DFT (r2SCAN) run on interstitial H in amorphous In-Ta oxide (In:Ta = 5:1), mean over sites (remark: a learned potential made the glass; probably too shallow; leaves out levels buried in the valence band, so may be too shallow) finished: occupied Kohn–Sham level of H with respect to the conduction-band bottom at charge -1 = -1.45 eV